Calculated properties

DFT (PBEsol) run on interstitial O in a stack of monoclinic HfO2(010) between Mo(110) electrodes with 5.6 more O per nm², separation of 1.3 Å from the electrode's top atomic plane facing interface 1, areal concentration 9.4×10¹³ cm⁻² (remark: one site in one model) finished: Bader electrons gained by the electrode from the defect = -0.89, q_B(O), the net Bader charge = -1.16 e
HSE06 on r2SCAN+rVV10 geometries run on zincblende Al0.75Sc0.25N containing substitutional Zn (4.17 at.%, cation basis) and O (4.17 at.%, anion basis), zero stress, one Al34Sc12Zn2N46O2 special quasirandom structure (SQS) (remark: not checked against measurements) finished: ΔE_VBM with respect to the wurtzite phase (aligned at anion sites) = -0.23 eV, E_CBM − E_CBM(wurtzite), aligned at the anions = -0.81 eV
r2SCAN + transition-state theory run on O-vacancy defect in low-density a-InGaZnO4 (4.75 g cm⁻³), 168-atom supercell, sample 3 (remark: a learned potential made the glass; not checked against measurements) finished: activation energy E_a for diffusion of the defect with charge +2 between 100 and 400 °C = 1.63 eV, log D_0 (base 10, D_0 in cm²/s) from the Arrhenius relation D = D_0 exp(-E_a/kT), q = +2, 100 to 400 °C = 0.4
PBEsol on HSE06 geometries run on diamond cubic silicon, Mo interstitial defect, charge +1, spin 1/2, about C3v symmetry, nucleus: Si with 4 Si at 2.35 to 2.46 Å and 1 Mo at 2.72 Å, 2.72 Å from the atom with the most spin, mean of 3 alike (remark: sensitive to the k-mesh) finished: site spin magnetisation (Voronoi-cell integration) = 0.035 electrons